DFT results

PBEsol+DMFT predicts that NbIrSi (F4̄3m) (at the lattice parameters of NbCoSi) has a maximum dynamically screened moment of a d shell in the paramagnetic state of 0.043 Bohr magnetons and a maximum instantaneous local moment of a d shell of 1.679 Bohr magnetons.